DFT results

quartz (SiO2) (space group P3221), Mg_Si-K_i pair, charge 0, spin 1/2, about C1 symmetry, nucleus: O with 2 Si at 1.62 Å, 2.54 Å from the atom with the most spin by HSE06 hybrid DFT (remark: HSE06, which gave the structure, may spread the hole too far) → site-projected net spin of p character (PAW sphere) 0.036 electrons